LDA (charged gate) run on F|Si4|CN at +1.5% strain with 17×10¹² holes per cm² finished: Stark shift of the gap = 14 meV, gate voltage = -3.56 V, capacitance-equivalent thickness = 1.78 nm